Simulation summary

Compound	Space group	Case	Method	Remark	Average electron effective mass [mₑ]
PbGeSTe	Pmmn, #59	-	PBE	doubtful	0.15
Cd2SSe	I212121	-1% biaxial strain in the (001) plane	PBEsol	-	0.08
CsKGe₂Br₆	Pm, #6	-3% [100] uniaxial strain	r2SCAN+D3(BJ)	-	0.53
Pb3SnTi2O9	Cm	-1% uniaxial strain along [010]	LDA+U	doubtful: the cell may not be fully relaxed	1.32
Ga₃AlP₃As	Cm, #8	+3% (001) biaxial strain, out-of-plane dimension fixed	r2SCAN	-	0.11
In₄Se₃S	P3m1, #156	-	PBE+D3(BJ)	-	0.09
HfZrTiSiO8	I-4m2	-1% biaxial strain in the (110) plane	PBE	-	1.72
Sn₂S₃Se	Imm2, #44	+2.4% [100] uniaxial strain, lateral dimensions fixed	GLLB-SC	-	0.44
titanium orthosilicate (TiSiO₄)	C2, #5	+2% (010) biaxial strain, out-of-plane dimension fixed	WC	doubtful	1.98
Ba₃ZrTi₂O₉	P4mm, #99	-1.2% [100] uniaxial strain	PBEsol	-	0.64
Zn₄Te₂SSe	Amm2, #38	external pressure of 4 GPa	PBEsol	-	0.13
B₂NP	R3m, #160	-	LDA	doubtful: the gap is so narrow that the bands may be inverted	0.40